Calculated properties

[rev-vdW-DF2] SiH2I2* ⟶ SiHI2* + H* on a 7.6 nm⁻² Si-precovered, Si-terminated IrSi(011) surface (b < a < c), in-plane cell area 1.57 nm² (remark: this method missed its lab check on clean surfaces' barriers; it binds differently on the clean surface): energy of the transition state less that on the clean surface, both relative to the gas = 0.26 eV